Computed values

We ran PBEsol+DMFT on fct CoPt (ε = +1% along [001], all other strain components zero) and found that its largest lasting moment of a d shell in the paramagnet is 1.288 μB, its largest instantaneous moment of a d shell is 1.806 μB and its mass enhancement of the quasiparticles is 2.900.

We ran PBEsol+DMFT on Y2CrAlO6 (space group P4/mmm) (remark: not the ground state) and found that its largest lasting moment of a d shell in the paramagnet is 2.802 μB and its largest instantaneous moment of a d shell is 2.966 μB.